[ωB97M-V/SMD//B3LYP-D4] F⁻-induced Si–O bond scission in the SiO2 model cluster SiF3-OSi(OH)3 in water, 6 additional explicit water molecules, 1 M etchant, associative mechanism (remark: this method missed its lab check): relative electronic energy of intermediate 3 (adduct, separated reactants as zero) = -111.7 kJ/mol, TS4 electronic energy for the H-transfer step referenced to the reactants at infinite separation = -98.8 kJ/mol, relative electronic energy of intermediate 4 (adduct, separated reactants = 0) = -111.8 kJ/mol, electronic energy of the fifth transition state (Si–O bond breaking) relative to the isolated reactants = -103.0 kJ/mol, electronic energy change from the isolated reactants to the product complex = -114.5 kJ/mol
[ωB97M-V/SMD//B3LYP-D4] silicon nitride wet-etch step in which aqueous H3O⁺ breaks the Si-N bond of the model cluster Si(NH2)2(OH)-NHSiH3 by acid hydrolysis, microsolvated with 1 extra H2O, 1 mol·L⁻¹ etchant, associative (via adduct) (remark: this method missed its lab check; with so few waters the separated reactants lie too high, so the etchant seems too reactive): relative electronic energy of intermediate 3 (adduct, separated reactants as zero) = -148.1 kJ/mol, relative electronic energy of TS4 (Si–N bond breaking, separated reactants set to zero) = -114.7 kJ/mol, electronic energy change from the isolated reactants to the product complex = -208.6 kJ/mol
[ωB97M-V/SMD//B3LYP-D4] aqueous-phase hydrolysis of the Si-O linkage by water in the Si(OH)2F-OSi(OH)3 cluster representing SiO2, 6 additional explicit water molecules, pure water, associative mechanism (remark: this method missed its lab check): relative electronic energy of intermediate 3 (adduct, separated reactants as zero) = -37.9 kJ/mol, relative electronic energy of TS4 (Si–O bond breaking, separated reactants set to zero) = -33.2 kJ/mol, electronic energy change from the isolated reactants to the product complex = -59.1 kJ/mol
[ωB97M-V/SMD//B3LYP-D4] cleavage of the Si–N bond of the silicon nitride cluster model SiF3-NHSiH3 by HF in aqueous solution, 6 additional explicit water molecules, 1 M etchant, associative mechanism (remark: this method missed its lab check): relative electronic energy of intermediate 3 (adduct, separated reactants as zero) = -139.2 kJ/mol, electronic energy of the fourth transition state relative to the separated reactants (Si-N breaks and H transfer) = -86.7 kJ/mol, electronic energy change from the isolated reactants to the product complex = -130.5 kJ/mol